Relaxed structures from a DFT study of interstitial H in amorphous In-Al-Zn oxide (In:Al:Zn = 3:1:2)

They can include metastable forms and reference structures, such as a clean host or a free molecule. Learned potentials proposed many of the starting structures, and made any amorphous part.

A periodic cell (Al11HIn33O88Zn22, charge +1), relaxed in r2SCAN:
155
Lattice="12.6124 0 0 0 12.6124 0 0 0 12.6124" pbc="T T T"
O 7.446 6.094 0.046
In 1.048 2.907 0.157
O 0.798 0.799 0.281
Al 8.592 4.749 0.279
O 10.196 5.463 0.333
In 8.816 8.106 0.308
Al 6.152 12.411 0.323
Zn 3.189 11.048 0.615
O 9.664 10.052 0.655
O 4.561 9.579 0.771
Zn 1.401 8.054 0.891
O 12.044 7.746 1.015
O 1.457 10.03 1.104
O 4.599 12.377 1.202
In 2.853 5.098 1.394
O 2.736 2.824 1.544
In 11.733 9.93 1.469
O 7.196 11.613 1.518
O 0.691 4.464 1.565
In 9.253 12.006 1.73
Zn 7.064 2.312 1.778
O 7.881 4.13 1.766
O 4.905 5.377 1.792
In 11.666 5.763 1.814
Zn 0.509 0.352 2.135
In 6.798 6.2 2.067
Zn 4.093 8.113 2.14
O 11.377 11.989 2.109
O 2.486 7.146 2.178
O 8.666 7.25 2.176
In 3.754 1.262 2.419
In 5.74 10.379 2.387
O 5.945 8.2 2.722
O 8.622 1.515 2.768
O 2.258 12.278 2.86
O 5.571 2.417 2.998
Zn 2.021 10.307 3.042
O 10.729 4.428 3.132
Zn 9.094 3.514 3.187
O 10.498 9.232 3.18
Zn 1.211 3.434 3.318
O 0.214 10.139 3.523
O 0.618 1.619 3.645
In 4.829 4.342 3.625
O 2.756 4.671 3.604
Al 9.259 8.093 3.564
O 3.805 9.806 3.56
O 12.584 6.457 3.716
Zn 11.356 11.435 4.011
O 6.467 5.757 4.08
O 9.327 11.807 4.084
O 5.981 11.225 4.306
Al 8.836 0.882 4.41
In 12.036 8.435 4.438
O 3.752 1.343 4.531
In 2.001 6.428 4.498
O 8.023 8.839 4.585
O 10.108 7.1 4.82
In 6.108 7.777 4.841
In 2.041 0.232 4.934
In 11.312 5.235 4.924
O 8.265 3.846 4.986
Al 4.491 10.557 5.027
Zn 7.815 10.842 4.983
O 3.976 7.245 5.121
In 5.675 1.708 5.16
O 10.068 1.925 5.184
H 3.647 8.157 5.152
O 0.323 3.837 5.252
In 12.13 1.866 5.449
O 7.488 0.808 5.52
O 1.209 8.14 5.478
O 12.365 12.293 5.511
O 5.509 3.895 5.556
Al 7.053 4.942 5.639
O 3.243 11.346 5.981
O 5.232 9.344 6.087
Al 9.306 3.194 6.23
O 7.248 6.695 6.296
O 2.286 5.562 6.415
In 9.176 8.187 6.428
O 11.214 9.184 6.384
O 1.511 1.575 6.532
O 10.426 4.487 6.612
Zn 11.5 11.04 6.773
In 1.734 3.677 6.942
O 8.209 10.089 6.907
O 5.478 1.782 7.287
In 0.488 8.552 7.399
Zn 5.192 3.905 7.543
O 7.288 4.509 7.494
In 3.399 6.804 7.609
O 11.707 1.671 7.676
O 8.924 2.219 7.662
O 10.049 12.046 7.67
Zn 7.204 1.189 7.835
In 6.233 9.845 7.811
O 0.633 10.724 7.875
In 0.704 0.244 8.013
In 2.944 10.626 8.013
Zn 10.7 5.703 8.142
O 5.13 5.876 8.074
Al 6.862 6.342 8.051
O 9.429 7.137 8.137
O 2.513 8.614 8.053
Al 10.148 1.081 8.223
O 12.397 6.77 8.181
O 3.422 3.365 8.287
Al 8.741 11.083 8.302
Zn 3.939 1.455 8.353
O 7.176 11.916 8.518
O 6.812 8.085 8.618
O 2.695 0.001 8.65
O 0.623 4.074 8.69
O 4.775 10.454 9.148
In 8.285 3.917 9.349
Al 0.639 5.737 9.31
O 2.383 6.063 9.395
O 10.37 4.264 9.455
In 11.997 2.724 9.621
O 7.558 5.908 9.719
O 9.193 10.118 9.654
O 7.294 2.06 9.782
In 8.582 8.04 9.818
Zn 5.627 12.157 9.81
O 0.377 0.755 10.023
O 10.235 1.203 9.968
O 4.543 1.075 10.278
In 3.222 4.251 10.277
In 2.443 0.607 10.811
O 5.25 4.239 10.798
O 12.43 5.753 10.846
Zn 5.748 2.414 11.006
O 4.568 7.619 11.027
O 2.218 2.642 11.073
In 6.014 6.157 11.121
Zn 2.693 7.154 11.07
O 10.148 8.072 11.284
Zn 10.177 10.2 11.296
In 8.619 1.565 11.361
Zn 10.918 4.619 11.365
In 5.426 9.458 11.38
O 2.676 11.271 11.374
O 1.202 8.291 11.491
O 7.295 8.48 11.509
O 6.111 11.411 11.517
O 8.64 3.64 11.56
Zn 11.969 7.449 11.591
Zn 1.089 10.233 11.583
In 11.677 0.428 11.734
O 11.802 2.833 11.718
O 11.905 10.884 11.824
O 2.72 5.418 12.002
O 9.724 0.346 12.537
O 6.729 1.453 12.611

A periodic cell (Al11HIn33O88Zn22, charge +1), relaxed in HSE06:
155
Lattice="12.6124 0 0 0 12.6124 0 0 0 12.6124" pbc="T T T"
O 7.402 6.065 0.049
In 1.04 2.907 0.153
O 0.732 0.838 0.305
Al 8.585 4.763 0.29
O 10.175 5.516 0.338
In 8.945 8.075 0.33
Al 6.156 12.392 0.319
Zn 3.205 11.07 0.619
O 9.725 10.045 0.656
O 4.562 9.588 0.822
Zn 1.4 8.069 0.908
O 12.044 7.742 1.015
O 1.433 10.043 1.119
O 4.621 12.395 1.221
In 2.856 5.102 1.399
O 0.693 4.471 1.543
In 11.743 9.923 1.507
O 7.215 11.576 1.488
O 2.703 2.819 1.588
In 9.269 12.003 1.703
Zn 7.06 2.312 1.773
O 7.883 4.126 1.764
O 4.901 5.371 1.807
In 11.678 5.761 1.811
Zn 0.495 0.367 2.145
In 6.782 6.21 2.062
O 11.373 11.974 2.117
O 2.482 7.134 2.171
O 8.646 7.25 2.178
Zn 4.069 8.133 2.232
In 3.767 1.272 2.425
In 5.767 10.37 2.398
O 8.629 1.511 2.743
O 5.947 8.202 2.739
O 2.256 12.299 2.866
O 5.566 2.437 2.995
O 10.722 4.44 3.116
Zn 1.996 10.339 3.055
Zn 9.09 3.514 3.187
O 10.498 9.177 3.173
Zn 1.242 3.417 3.298
O 0.191 10.125 3.543
In 4.832 4.355 3.63
O 2.763 4.679 3.609
Al 9.252 8.063 3.579
O 3.784 9.801 3.55
O 0.618 1.619 3.668
O 12.575 6.444 3.72
Zn 11.357 11.453 4.02
O 6.476 5.76 4.077
O 9.323 11.807 4.064
O 5.979 11.196 4.297
Al 8.833 0.881 4.383
In 12.018 8.417 4.443
O 3.779 1.337 4.528
In 1.988 6.413 4.51
O 8.031 8.825 4.603
O 10.101 7.085 4.84
In 6.107 7.766 4.842
In 2.053 0.27 4.929
In 11.304 5.216 4.908
O 8.26 3.849 4.992
Al 4.483 10.541 5.006
Zn 7.822 10.844 4.979
O 3.964 7.239 5.062
H 3.646 8.147 5.132
In 5.688 1.734 5.162
O 10.066 1.928 5.16
O 0.313 3.833 5.264
O 7.476 0.803 5.465
In 12.122 1.867 5.45
O 1.174 8.108 5.481
O 12.346 12.303 5.524
O 5.511 3.908 5.552
Al 7.053 4.95 5.646
O 3.223 11.344 5.93
O 5.223 9.325 6.059
Al 9.305 3.184 6.22
O 7.225 6.7 6.303
O 2.292 5.556 6.421
In 9.175 8.194 6.434
O 11.208 9.178 6.387
O 1.501 1.584 6.529
O 10.422 4.481 6.597
Zn 11.493 11.037 6.788
In 1.712 3.685 6.949
O 8.192 10.091 6.913
O 5.489 1.8 7.279
In 0.477 8.546 7.39
Zn 5.179 3.925 7.539
O 7.281 4.525 7.504
O 8.917 2.206 7.644
In 3.375 6.798 7.627
O 11.694 1.667 7.67
O 10.042 12.036 7.691
In 6.223 9.817 7.783
Zn 7.188 1.197 7.892
In 2.918 10.634 7.937
O 0.631 10.733 7.861
In 0.691 0.255 8.007
O 2.497 8.614 8.012
Zn 10.694 5.714 8.122
O 5.117 5.899 8.074
Al 6.852 6.354 8.059
O 9.405 7.142 8.138
Al 10.137 1.076 8.218
O 12.398 6.776 8.197
Zn 3.936 1.458 8.323
O 3.404 3.369 8.283
Al 8.724 11.08 8.312
O 7.187 11.928 8.547
O 2.674 0.007 8.618
O 6.815 8.094 8.641
O 0.622 4.076 8.703
O 4.733 10.499 8.988
In 8.291 3.939 9.343
Al 0.636 5.739 9.32
O 10.359 4.282 9.445
O 2.381 6.061 9.411
In 11.963 2.739 9.604
O 9.193 10.104 9.647
O 7.537 5.907 9.729
O 7.326 2.098 9.797
In 8.585 8.045 9.83
Zn 5.578 12.078 9.803
O 0.384 0.799 10.006
O 10.237 1.225 9.96
O 4.548 1.047 10.237
In 3.2 4.234 10.277
In 2.451 0.616 10.758
O 5.224 4.192 10.772
O 12.435 5.754 10.852
Zn 5.746 2.37 10.986
O 2.267 2.626 11.126
In 5.995 6.067 11.126
Zn 2.739 7.15 11.084
O 4.638 7.603 11.085
O 10.191 8.072 11.26
Zn 10.203 10.191 11.279
In 8.641 1.596 11.369
Zn 10.908 4.636 11.372
O 2.649 11.327 11.412
O 1.25 8.297 11.508
O 6.054 11.364 11.53
O 8.675 3.659 11.57
Zn 12.017 7.463 11.583
O 7.418 8.506 11.579
In 5.545 9.374 11.553
Zn 1.091 10.242 11.597
In 11.683 0.435 11.71
O 11.814 2.868 11.691
O 11.916 10.92 11.757
O 2.766 5.411 12.006
O 9.736 0.359 12.523
O 6.741 1.426 12.596

A periodic cell (Al11HIn33O88Zn22, charge -1), relaxed in r2SCAN:
155
Lattice="12.6124 0 0 0 12.6124 0 0 0 12.6124" pbc="T T T"
O 6.738 1.504 0.027
O 7.469 6.088 0.015
In 1.022 2.919 0.146
O 0.796 0.81 0.27
Al 8.627 4.761 0.271
In 8.869 8.124 0.273
Al 6.125 12.46 0.342
O 10.225 5.469 0.38
O 9.673 10.085 0.616
Zn 3.204 11.123 0.576
O 4.583 9.715 0.685
Zn 1.414 8.117 0.896
O 12.026 7.799 1.002
O 1.433 10.104 1.055
O 4.54 12.541 1.136
O 2.802 2.862 1.36
In 2.84 5.074 1.422
In 11.735 9.955 1.463
O 7.14 11.635 1.55
O 0.637 4.442 1.567
In 9.223 12.008 1.718
Zn 7.015 2.394 1.843
O 7.939 4.155 1.762
O 4.884 5.546 1.856
In 11.672 5.815 1.886
In 6.856 6.204 2.039
Zn 0.51 0.368 2.135
O 2.415 7.121 2.124
O 8.713 7.305 2.13
O 11.367 12.013 2.098
In 3.763 1.399 2.434
In 5.692 10.3 2.365
Zn 4.126 7.781 2.567
O 8.61 1.565 2.746
O 6.027 8.201 2.656
O 2.26 12.315 2.868
O 5.521 2.632 3.036
Zn 2.017 10.329 2.986
Zn 9.129 3.584 3.226
O 10.471 9.344 3.199
O 10.767 4.503 3.29
Zn 1.061 3.527 3.374
Al 9.228 8.181 3.53
O 3.754 9.721 3.496
O 0.215 10.13 3.492
O 0.598 1.662 3.622
O 2.643 4.656 3.606
O 0.029 6.538 3.687
In 4.742 4.741 3.812
Zn 11.323 11.412 3.992
O 9.279 11.815 4.035
O 6.739 5.755 4.051
O 5.899 11.032 4.341
Al 8.798 0.889 4.368
O 3.787 1.341 4.539
In 2.068 6.562 4.513
O 4.195 6.844 4.451
In 12.027 8.447 4.458
O 7.981 8.874 4.576
O 10.055 7.175 4.74
In 6.108 7.731 4.815
In 2.076 0.244 4.932
O 8.197 3.698 5.013
Al 4.388 10.363 5.025
Zn 7.755 10.879 4.953
In 5.698 1.883 5.117
In 11.383 5.368 5.094
O 10.067 1.846 5.183
O 0.334 3.832 5.313
O 7.415 0.768 5.427
In 12.133 1.868 5.447
O 1.232 8.243 5.513
O 12.359 12.294 5.486
O 5.51 4.039 5.613
Al 7.129 4.952 5.653
O 3.208 11.281 5.956
O 5.077 9.137 6.131
Al 9.304 3.105 6.221
O 7.25 6.704 6.317
O 2.391 5.676 6.441
In 9.168 8.193 6.39
O 11.197 9.197 6.394
O 1.524 1.599 6.529
H 11.969 6.428 6.472
O 10.339 4.402 6.649
Zn 11.525 11.042 6.767
In 1.74 3.777 6.94
O 8.158 10.1 6.895
O 5.487 1.87 7.267
In 0.446 8.478 7.432
O 7.303 4.531 7.527
Zn 5.208 3.968 7.585
O 11.697 1.678 7.677
O 8.902 2.158 7.662
O 10.05 12.028 7.667
In 3.419 6.861 7.774
In 6.191 9.805 7.754
Zn 7.164 1.217 7.879
O 0.629 10.743 7.879
In 0.712 0.259 7.992
Zn 10.838 5.758 8.042
In 2.907 10.631 7.998
Al 6.904 6.36 8.068
O 9.432 7.115 8.087
O 2.47 8.628 8.147
Al 10.15 1.057 8.231
O 5.159 5.922 8.165
Zn 3.928 1.499 8.303
O 3.407 3.415 8.287
Al 8.712 11.089 8.283
O 7.176 11.954 8.52
O 2.711 0.03 8.619
O 6.843 8.104 8.625
O 0.562 4.207 8.651
O 12.351 7.039 8.731
O 4.774 10.496 9.083
In 8.366 3.952 9.33
O 10.436 4.342 9.467
Al 0.657 5.774 9.501
O 2.406 6.059 9.482
In 12.019 2.766 9.594
O 9.197 10.123 9.628
O 7.608 5.933 9.733
O 7.314 2.116 9.795
In 8.639 8.037 9.784
Zn 5.599 12.178 9.787
O 0.375 0.785 9.992
O 10.227 1.205 9.969
O 4.536 1.132 10.246
In 3.271 4.26 10.322
In 2.436 0.656 10.784
O 5.304 4.253 10.783
O 4.623 7.684 10.942
Zn 5.772 2.422 11.024
O 2.119 2.697 10.987
O 12.566 5.632 11.091
In 6.033 6.194 11.096
Zn 2.766 7.196 11.153
O 10.197 8.072 11.253
Zn 10.2 10.215 11.257
O 2.662 11.322 11.329
In 8.617 1.583 11.374
Zn 10.934 4.6 11.412
In 5.498 9.507 11.409
O 1.236 8.303 11.497
O 7.347 8.499 11.489
O 6.153 11.495 11.496
O 8.716 3.659 11.55
Zn 12.014 7.427 11.575
Zn 1.096 10.25 11.558
In 11.671 0.452 11.714
O 11.779 2.79 11.701
O 11.911 10.919 11.764
O 2.882 5.457 12.035
O 9.717 0.353 12.535

A periodic cell (Al11HIn33O88Zn22, charge -1), relaxed in HSE06:
155
Lattice="12.6124 0 0 0 12.6124 0 0 0 12.6124" pbc="T T T"
O 6.76 1.469 0.005
O 7.399 6.032 0.024
In 1.017 2.914 0.142
O 0.724 0.847 0.287
Al 8.617 4.779 0.287
In 9.076 8.067 0.306
Al 6.149 12.431 0.341
O 10.189 5.565 0.379
O 9.787 10.068 0.609
Zn 3.229 11.158 0.589
O 4.571 9.716 0.77
Zn 1.409 8.123 0.903
O 12.016 7.785 0.998
O 1.373 10.105 1.077
O 4.589 12.547 1.17
In 2.845 5.072 1.421
O 2.741 2.857 1.453
O 0.632 4.446 1.545
In 11.756 9.922 1.547
O 7.181 11.581 1.518
In 9.262 11.992 1.679
Zn 7.029 2.388 1.835
O 7.949 4.151 1.768
O 4.885 5.494 1.869
In 11.684 5.809 1.885
In 6.827 6.217 2.035
Zn 0.502 0.376 2.132
O 2.415 7.104 2.103
O 8.672 7.318 2.14
O 11.377 11.985 2.109
In 3.795 1.408 2.438
In 5.723 10.302 2.4
Zn 4.082 7.831 2.615
O 8.638 1.557 2.701
O 6.007 8.201 2.674
O 2.264 12.326 2.856
O 5.537 2.616 3.032
Zn 1.986 10.357 3.006
Zn 9.127 3.584 3.23
O 10.469 9.278 3.207
Zn 1.098 3.497 3.349
O 10.758 4.52 3.273
O 3.725 9.719 3.494
O 0.194 10.112 3.547
O 0.599 1.645 3.646
O 2.639 4.668 3.611
Al 9.201 8.159 3.557
O 0.013 6.535 3.691
In 4.731 4.757 3.824
Zn 11.328 11.438 4.011
O 9.288 11.808 4.002
O 6.734 5.769 4.053
Al 8.806 0.882 4.316
O 5.878 11.034 4.34
O 3.806 1.349 4.535
In 2.047 6.54 4.523
O 4.173 6.84 4.454
In 11.998 8.42 4.49
O 7.973 8.886 4.601
O 10.021 7.162 4.774
In 6.096 7.724 4.81
In 2.079 0.292 4.908
O 8.176 3.7 5.013
Al 4.367 10.36 5.005
Zn 7.742 10.93 4.966
In 5.719 1.887 5.109
O 10.055 1.853 5.148
In 11.372 5.346 5.085
O 7.402 0.725 5.325
O 0.323 3.821 5.309
In 12.115 1.871 5.445
O 1.197 8.198 5.529
O 12.327 12.308 5.508
O 5.507 4.043 5.603
Al 7.12 4.964 5.658
O 3.165 11.287 5.889
O 5.058 9.124 6.088
Al 9.288 3.091 6.205
O 7.214 6.717 6.327
O 2.386 5.654 6.442
In 9.151 8.211 6.403
O 11.184 9.191 6.41
O 1.508 1.605 6.517
H 11.94 6.41 6.466
O 10.326 4.384 6.63
Zn 11.508 11.041 6.79
In 1.719 3.769 6.938
O 8.115 10.122 6.915
O 5.507 1.881 7.251
In 0.441 8.492 7.438
O 7.294 4.551 7.533
O 8.884 2.142 7.636
Zn 5.19 3.983 7.573
O 11.673 1.677 7.658
In 6.17 9.743 7.715
O 10.041 12.014 7.697
In 3.386 6.853 7.762
In 2.875 10.648 7.904
O 0.626 10.761 7.863
In 0.696 0.28 7.981
Zn 7.141 1.254 7.99
Zn 10.818 5.784 8.007
Al 6.885 6.368 8.079
O 9.393 7.126 8.092
O 2.468 8.636 8.104
Al 10.13 1.052 8.218
O 5.134 5.941 8.163
Zn 3.941 1.491 8.272
O 3.392 3.407 8.277
Al 8.688 11.094 8.313
O 2.687 0.04 8.585
O 7.224 12.016 8.609
O 0.582 4.196 8.668
O 12.367 7.035 8.706
O 6.829 8.103 8.666
O 4.738 10.579 8.86
In 8.379 3.99 9.322
O 10.428 4.379 9.449
Al 0.656 5.775 9.492
O 2.407 6.067 9.49
In 11.964 2.793 9.561
O 9.184 10.097 9.622
O 7.58 5.93 9.747
O 7.353 2.189 9.826
In 8.633 8.036 9.81
Zn 5.576 12.078 9.793
O 0.399 0.871 9.958
O 10.231 1.248 9.951
O 4.561 1.084 10.2
In 3.24 4.249 10.306
In 2.455 0.66 10.721
O 5.264 4.194 10.749
Zn 5.763 2.373 11.008
O 4.707 7.668 11.049
O 2.222 2.668 11.079
O 12.569 5.641 11.077
In 6.001 6.082 11.107
Zn 2.817 7.192 11.163
O 10.264 8.071 11.207
Zn 10.247 10.202 11.22
In 8.65 1.625 11.387
Zn 10.925 4.628 11.422
O 2.643 11.38 11.385
Zn 12.079 7.448 11.548
O 1.292 8.317 11.511
O 6.096 11.418 11.524
O 8.783 3.685 11.571
O 7.511 8.511 11.597
In 5.656 9.395 11.646
Zn 1.094 10.272 11.573
O 11.936 10.993 11.574
In 11.684 0.474 11.661
O 11.797 2.834 11.665
O 2.919 5.445 12.033
O 9.737 0.36 12.511

A periodic cell (Al11HIn33O88Zn22, charge +1), relaxed in r2SCAN:
155
Lattice="12.6124 0 0 0 12.6124 0 0 0 12.6124" pbc="T T T"
O 6.717 1.494 0.059
O 7.474 6.107 0.054
In 1.068 2.929 0.151
O 0.792 0.832 0.302
Al 8.633 4.766 0.272
O 10.24 5.469 0.327
In 8.812 8.159 0.326
Al 6.14 12.446 0.388
Zn 3.217 11.077 0.628
O 9.658 10.095 0.68
O 4.586 9.584 0.775
Zn 1.428 8.112 0.864
O 12.066 7.786 1.022
O 1.478 10.08 1.079
O 4.575 12.436 1.239
O 2.804 2.88 1.445
In 2.861 5.093 1.381
In 11.738 9.964 1.478
O 0.693 4.487 1.564
O 7.156 11.631 1.599
Zn 7.005 2.391 1.846
O 7.926 4.162 1.77
In 11.68 5.803 1.832
In 9.225 12.028 1.761
O 4.848 5.688 1.903
Zn 4.246 7.932 1.962
In 6.89 6.194 2.09
O 11.36 12.016 2.135
Zn 0.502 0.373 2.16
O 2.497 7.199 2.156
O 8.75 7.263 2.177
In 3.749 1.356 2.451
In 5.696 10.363 2.461
O 6.008 8.209 2.742
O 8.577 1.553 2.804
O 2.251 12.303 2.881
O 5.502 2.637 3.043
Zn 2.047 10.306 3.02
Zn 9.119 3.53 3.211
O 10.764 4.445 3.159
O 10.473 9.302 3.24
Zn 1.136 3.521 3.361
O 0.226 10.12 3.471
O 0.628 1.676 3.63
O 2.684 4.732 3.616
Al 9.265 8.111 3.595
O 3.8 9.787 3.563
O 0.017 6.488 3.733
In 4.763 4.648 3.801
Zn 11.319 11.392 4.011
O 6.63 5.759 4.09
O 9.282 11.822 4.105
In 2.151 6.689 4.331
Al 8.805 0.898 4.436
O 5.965 11.069 4.441
In 12.04 8.455 4.451
O 3.771 1.337 4.554
O 8.009 8.79 4.632
O 10.144 7.116 4.835
In 2.087 0.188 4.949
In 11.358 5.263 4.944
In 6.034 7.726 4.864
O 8.295 3.825 5.025
Zn 7.827 10.784 4.987
Al 4.431 10.408 5.096
In 5.672 1.841 5.151
O 10.081 1.9 5.202
O 4.129 6.767 5.182
O 0.322 3.809 5.319
In 12.141 1.815 5.433
O 7.454 0.877 5.541
O 1.247 8.215 5.469
O 12.36 12.26 5.483
O 5.534 3.982 5.617
Al 7.121 4.957 5.678
O 3.234 11.3 6.028
Al 9.357 3.181 6.248
O 5.105 9.183 6.21
O 7.29 6.699 6.348
O 11.238 9.204 6.396
O 1.516 1.523 6.528
O 2.008 5.698 6.468
In 9.16 8.159 6.453
O 10.444 4.503 6.616
H 1.163 6.053 6.847
Zn 11.489 11.063 6.783
O 8.212 10.082 6.932
In 1.729 3.612 6.95
O 5.492 1.845 7.299
In 3.557 6.951 7.354
In 0.514 8.624 7.391
O 7.303 4.52 7.542
Zn 5.235 3.933 7.595
O 11.725 1.664 7.695
O 8.95 2.228 7.688
O 10.047 12.057 7.689
Zn 7.219 1.19 7.774
In 6.237 9.84 7.816
O 12.545 6.675 7.946
O 0.631 10.742 7.92
In 0.718 0.242 8.051
Zn 10.741 5.698 8.149
O 5.122 5.908 8.121
Al 6.856 6.345 8.086
O 2.534 8.62 8.06
In 2.974 10.635 8.074
O 3.414 3.393 8.233
O 9.594 7.222 8.194
Al 10.164 1.085 8.26
Al 8.735 11.094 8.316
Zn 3.965 1.472 8.355
O 7.174 11.937 8.508
O 6.855 8.093 8.632
O 2.717 0.021 8.667
O 0.649 4.081 8.689
O 4.816 10.466 9.196
Al 0.703 5.764 9.261
O 2.436 6.099 9.322
In 8.307 3.913 9.369
O 10.395 4.266 9.454
In 12.022 2.734 9.633
O 7.599 5.929 9.733
O 9.179 10.155 9.687
O 7.301 2.057 9.803
In 8.616 8.059 9.834
Zn 5.674 12.198 9.837
O 10.251 1.211 10.005
O 0.394 0.769 10.052
O 4.561 1.112 10.278
In 3.237 4.313 10.252
O 12.395 5.871 10.726
In 2.472 0.649 10.825
O 5.261 4.276 10.799
Zn 5.759 2.446 11.029
O 2.217 2.692 11.032
Zn 2.713 7.198 10.988
In 6.043 6.203 11.123
O 4.589 7.655 11.073
Zn 10.965 4.676 11.343
O 10.159 8.121 11.317
Zn 10.173 10.245 11.319
In 8.605 1.573 11.394
In 5.447 9.507 11.389
O 2.703 11.311 11.379
O 1.226 8.337 11.47
O 7.302 8.495 11.516
O 8.65 3.651 11.562
Zn 11.989 7.519 11.597
Zn 1.104 10.287 11.592
O 6.13 11.467 11.56
O 11.828 2.893 11.718
In 11.674 0.454 11.759
O 11.907 10.91 11.847
O 2.711 5.472 11.991
O 9.722 0.374 12.574

A periodic cell (Al11HIn33O88Zn22, charge +1), relaxed in HSE06:
155
Lattice="12.6124 0 0 0 12.6124 0 0 0 12.6124" pbc="T T T"
O 6.742 1.475 0.023
O 7.424 6.09 0.058
In 1.066 2.937 0.156
O 0.735 0.874 0.331
Al 8.616 4.787 0.29
O 10.214 5.522 0.34
In 8.906 8.131 0.337
Al 6.151 12.439 0.36
Zn 3.231 11.112 0.639
O 9.702 10.087 0.677
O 4.609 9.633 0.818
Zn 1.419 8.11 0.893
O 12.065 7.78 1.028
O 1.481 10.075 1.103
O 4.606 12.466 1.236
In 2.873 5.11 1.391
O 0.708 4.51 1.544
In 11.734 9.95 1.506
O 7.195 11.618 1.543
O 2.728 2.872 1.573
In 9.254 12.043 1.734
Zn 7.032 2.375 1.82
O 7.919 4.159 1.772
In 11.692 5.791 1.829
O 4.88 5.489 1.878
In 6.822 6.217 2.081
Zn 4.127 8.142 2.144
O 11.364 11.998 2.136
Zn 0.491 0.389 2.172
O 2.504 7.183 2.18
O 8.68 7.278 2.178
In 5.778 10.371 2.449
In 3.769 1.338 2.457
O 8.605 1.54 2.779
O 5.962 8.2 2.769
O 2.259 12.314 2.886
O 5.534 2.555 3.037
Zn 2.009 10.343 3.044
O 10.759 4.45 3.141
Zn 9.111 3.538 3.208
O 10.463 9.246 3.224
Zn 1.225 3.476 3.329
O 3.788 9.779 3.533
O 0.193 10.102 3.489
O 2.718 4.739 3.649
Al 9.241 8.085 3.601
O 0.637 1.66 3.664
In 4.796 4.52 3.74
O 0.006 6.472 3.732
Zn 11.317 11.404 4.017
O 6.581 5.756 4.086
O 9.282 11.82 4.085
Al 8.811 0.896 4.414
In 2.14 6.652 4.372
In 12.01 8.427 4.45
O 5.964 11.105 4.385
O 3.779 1.356 4.556
O 8 8.787 4.639
O 10.126 7.1 4.84
In 2.084 0.237 4.942
In 11.361 5.236 4.924
In 6.003 7.704 4.884
O 8.287 3.838 5.021
Al 4.442 10.426 5.048
Zn 7.827 10.789 4.986
In 5.684 1.808 5.165
O 10.078 1.914 5.181
O 0.322 3.797 5.329
O 4.076 6.858 5.251
In 12.13 1.821 5.439
O 7.46 0.862 5.509
O 1.198 8.177 5.466
O 12.336 12.274 5.49
O 5.531 3.956 5.597
Al 7.1 4.958 5.671
O 3.221 11.306 5.957
Al 9.348 3.185 6.236
O 5.152 9.241 6.16
O 7.265 6.698 6.342
In 9.152 8.163 6.446
O 11.228 9.195 6.395
O 1.507 1.525 6.539
O 1.984 5.687 6.505
O 10.445 4.502 6.597
Zn 11.486 11.059 6.789
H 1.148 6.052 6.879
O 8.21 10.089 6.932
In 1.699 3.61 6.967
O 5.502 1.839 7.295
In 3.533 6.946 7.37
In 0.501 8.62 7.377
O 7.294 4.528 7.539
Zn 5.219 3.942 7.577
O 11.72 1.665 7.694
O 8.951 2.225 7.669
O 10.051 12.055 7.708
Zn 7.218 1.203 7.827
In 6.243 9.83 7.799
O 0.63 10.752 7.894
O 12.545 6.682 7.974
O 2.516 8.63 8.022
In 2.964 10.642 7.985
In 0.707 0.247 8.055
Zn 10.736 5.713 8.127
O 5.111 5.917 8.114
Al 6.845 6.352 8.083
O 3.397 3.392 8.228
O 9.554 7.216 8.181
Al 10.16 1.088 8.251
Zn 3.956 1.472 8.327
Al 8.735 11.094 8.321
O 7.195 11.947 8.532
O 2.703 0.014 8.639
O 6.857 8.1 8.636
O 0.658 4.075 8.724
O 4.782 10.495 9.068
Al 0.701 5.765 9.281
O 2.434 6.097 9.346
In 8.311 3.942 9.362
O 10.383 4.288 9.445
In 11.982 2.75 9.624
O 7.574 5.93 9.735
O 9.19 10.141 9.675
O 7.341 2.098 9.809
In 8.616 8.064 9.835
Zn 5.632 12.131 9.819
O 0.41 0.815 10.044
O 10.262 1.238 9.994
O 4.571 1.088 10.236
In 3.216 4.299 10.252
O 12.395 5.871 10.739
In 2.489 0.656 10.78
O 5.238 4.24 10.767
Zn 5.764 2.415 10.997
Zn 2.752 7.19 11.008
O 2.298 2.673 11.116
In 6.021 6.126 11.125
O 4.647 7.646 11.104
O 10.188 8.117 11.296
Zn 10.196 10.233 11.306
In 8.639 1.615 11.395
Zn 10.947 4.693 11.356
O 2.677 11.364 11.421
O 1.266 8.335 11.498
In 5.539 9.443 11.51
O 8.682 3.681 11.573
Zn 12.024 7.529 11.594
O 7.398 8.523 11.56
Zn 1.115 10.285 11.617
O 6.087 11.427 11.555
In 11.693 0.456 11.741
O 11.848 2.933 11.698
O 11.921 10.934 11.805
O 2.749 5.463 12
O 9.744 0.393 12.553
